DFT results

When Ca6AsP2I3 (C2/m) is calculated with LDA, the average volume per atom is 28.1 Å³/atom.